First-principles data

Task: estimate the PBE result for In2Al3NAs4 in R3m.
Answer: ΔEf -0.24 eV atom⁻¹

Q: What does PBEsol give for Sb3Ga2P3As2 in R3m?
A: The ΔEf is 0.09 eV atom⁻¹.

Task: estimate the PBE+D3 result for LiOH in P4/nmm.
Answer: ΔEf -1.59 eV atom⁻¹
Experimentally, LiOH (P4/nmm) has a formation enthalpy of -484.9 kJ/mol (tetragonal, 298 K).

Q: What does r2SCAN give for pseudobrookite-type MgTi2O5?
A: The ΔEf is -3.26 eV atom⁻¹.
Experiment gives MgTi2O5 (Cmcm) a formation enthalpy of -2508.1 kJ/mol (298 K).